Calculated properties

## A15 Ti$_{3}$Au, substitutional Ni impurity at the Ti site (Ni$_{Ti}$), 1-in-24 replacement
r²SCAN results
substitution energy: 0.4 eV

## Cd$_{7}$ZnTe$_{8}$ (space group P3m1), substitutional Cl impurity at the Te site (Cl$_{Te}$) (site 3 of 8), 1-in-24 replacement
GAM results
remark: doubtful: it includes the strain energy of another functional's geometry
substitution energy: -0.2 eV

## V$_{4}$In$_{2}$CN (space group P-3m1), substitutional Si impurity at the C site (Si$_{C}$), 1-in-4 replacement
LDA results
remark: doubtful: it includes the strain energy of another functional's geometry
substitution energy: 3.4 eV

## La2Ir4AsP3 (space group P-4m2), Si substituting for As, 1 in 4
vdW-DF3-opt1 results
remark: doubtful: it includes the strain energy of another functional's geometry
substitution energy: -0.8 eV